crystal	symmetry	functional	remark	result
TiGeTe₄	Cmc2₁	r2SCAN with spin–orbit coupling	The undoped crystal's own electrons and holes change the coefficient by 10 μV/K or more up to 10¹⁸ per cm³ at 300 K, up to 10¹⁹ at 600 K and up to 10²⁰ at 900 K, and the second set's often at heavier doping and lower temperature too. Those values hang on the gap, and on giving electrons and holes the same relaxation time. r2SCAN usually makes a gap too narrow. HSE06 gives these bands a gap of 0.61 eV	conductivity-to-relaxation-time ratio (undoped, c direction, 300 K) 0.014 ×10¹⁸ per Ω m s; conductivity-to-relaxation-time ratio (undoped, c direction, 600 K) 0.36 ×10¹⁸ per Ω m s; conductivity-to-relaxation-time ratio (undoped, c direction, 900 K) 1.2 ×10¹⁸ per Ω m s
GeSeS	Pmm2	HSE06 with spin–orbit coupling	-	intrinsic thermopower at 600 K -313 uV/K; intrinsic thermopower at 900 K -216 uV/K